LDA predicts that Mg and Zr co-doped wurtzite GaN (16.7% and 16.7% of cation sites, respectively) ((0001) film, +2% biaxial strain, one Ga32Mg8Zr8N48 SQS) (remark: not checked against measurements) has an a lattice parameter of 3.326 Å and a c lattice parameter of 5.063 Å.